crystal  space group  system  functional  remark  result
zinc-blende InP  F-43m  vacancy of P, net spin 1 μB at charge 0 and 0 μB at charge -1  hybrid DFT (HSE06)  one charge is never the lowest (negative U); such barriers missed their lab check, and real ones can be far lower  classical capture barrier from the configuration-coordinate curves (electron capture at charge 0) 0.00 eV; Marcus capture barrier (electron capture at charge 0) 0.00 eV; Marcus capture barrier (hole capture at charge -1) 0.18 eV
hydrogenated amorphous silicon nitride (SiN:H) with 20% H (modelled as Si44N62H26)  -  one NH3 molecule, at one cell's lowest site, centred 2.24 Å from the nearest atom of the undisturbed glass, closest contact N to Si 1.83 Å  rev-vdW-DF2 on r2SCAN+rVV10 geometries  not checked against measurements; the glass is a bond-switching model; bonds of the glass change; for the intact gas, which may also react with the glass  solution energy (from the free gas, negative if bound) -1.07 eV